Simulation summary

compound, symmetry, system, method, strain normal to the (110) plane [%]
tetragonal Co2IrNb, "P4/mmm, tetragonal", (110)-plane biaxial strain: +1.6%, DFT (r2SCAN), -0.897
chalcopyrite AlCuS2, -, (110)-plane biaxial strain: +1.5%, hybrid DFT (HSE06), -1.098
epsilon-Ti2N, -, (110)-plane biaxial strain: -3%, DFT-PBEsol, 1.565
Fe5Al4Si, P4/mmm, -3% biaxial strain in the (110) plane, DFT-PBEsol, 1.760
tetragonal Ir3Fe, "P4/mmm, tetragonal", (110)-plane biaxial strain: +3.6%, DFT-PBEsol, -1.664
tetragonal SnAg4Sb, "P4/mmm, tetragonal", (110)-plane biaxial strain: +0.5%, DFT (r2SCAN), -0.714
solid hydrogen peroxide (HO), P41212, +0.8% biaxial strain in the (110) plane, HSE06+D3, -0.445
beta-PbO2, "P4_2/mnm, tetragonal", (110)-plane biaxial strain: +0.5%, DFT (r2SCAN), -0.205
chalcopyrite BeSiN2, I-42d, -1% biaxial strain in the (110) plane, DFT (r2SCAN), 0.383
layered perovskite TiSr2O4, -, (110)-plane biaxial strain: +1%, DFT (r2SCAN), -0.623
tetragonal AlAgTe2, "I-42d, tetragonal", (110)-plane biaxial strain: -0.8%, DFT (r2SCAN), 0.742
Y3Ru2In, P4/mmm, +2% biaxial strain in the (110) plane, DFT (r2SCAN), -1.833
tetragonal PtCaSiGe2, "I4mm, tetragonal", (110)-plane biaxial strain: +1.2%, DFT (r2SCAN), -1.341
tetragonal InAgSe2, -, (110)-plane biaxial strain: +1.5%, hybrid DFT (HSE06), -1.418
tetragonal Co3Fe2Mn, "P4/mmm, tetragonal", (110)-plane biaxial strain: -1.2%, DFT (r2SCAN), 0.680
Mg3Pt2Au, P4/mmm, -0.75% biaxial strain in the (110) plane, DFT (r2SCAN), 0.702
Ba4CaTe5, I4/mmm, +1.6% biaxial strain in the (110) plane, hybrid DFT (HSE06), -0.450
tetragonal GaIn3As4, "P-4m2, tetragonal", (110)-plane biaxial strain: +1.5%, DFT (r2SCAN), -1.531
MgZnTe2, I-42d, +0.5% biaxial strain in the (110) plane, hybrid DFT (HSE06), -0.406
tetragonal Ni2YSi2, "I4/mmm, tetragonal", (110)-plane biaxial strain: -1%, DFT (r2SCAN), 0.941
tetragonal AgKC2, "P4/mmm, tetragonal", (110)-plane biaxial strain: -0.75%, hybrid DFT (HSE06), 0.208
tetragonal Al2GeS, "I-42d, tetragonal", (110)-plane biaxial strain: -1.5%, hybrid DFT (HSE06), 0.920
rutile SnO2, P42/mnm, -3% biaxial strain in the (110) plane, DFT (r2SCAN), 1.209
tetragonal SnNbZr, "I4/mmm, tetragonal", (110)-plane biaxial strain: +1%, DFT (r2SCAN), -0.373